Computed values

According to r2SCAN+rVV10, Sr4BiSbBr2 (P2/m) has a nearest neighbours (Sr–Sb) of 3.23 Å, a nearest neighbours (Sr–Bi) of 3.26 Å and a nearest neighbours (Sr–Br) of 3.39 Å. At the r²SCAN level, Zr2PdPtGa2 (P-6m2) shows a nearest neighbours (Pd–Ga) of 2.58 Å, a nearest neighbours (Pt–Ga) of 2.58 Å and a nearest neighbours (Zr–Zr) of 2.95 Å. According to r2SCAN+U, ZnNiFe4O8 (R3m) has a nearest neighbours (Ni–O) of 1.97 Å, a nearest neighbours (Zn–O) of 1.97 Å and a nearest neighbours (Fe–O) of 2.02 Å. According to r²SCAN, IrCu7Zn4 (P-1) has a nearest neighbours (Cu–Zn) of 2.54 Å, a nearest neighbours (Cu–Cu) of 2.55 Å and a nearest neighbours (Ir–Zn) of 2.58 Å. At the r²SCAN level, Ba7Sr2 (P-62m) shows a nearest neighbours (Ba–Sr) of 4.20 Å and a nearest neighbours (Ba–Ba) of 4.32 Å. At the r²SCAN level, TaPtCu (Imm2) shows a nearest neighbours (Ta–Pt) of 2.69 Å and a nearest neighbours (Ta–Cu) of 2.72 Å. At the r²SCAN level, Mg2VIr3 (Cmmm) shows a nearest neighbours (V–Ir) of 2.56 Å and a nearest neighbours (Mg–Ir) of 2.62 Å. At the r2SCAN+rVV10 level, Ba3SnCl8 (I4/mmm) shows a nearest neighbours (Sn–Cl) of 3.02 Å and a nearest neighbours (Ba–Cl) of 3.14 Å.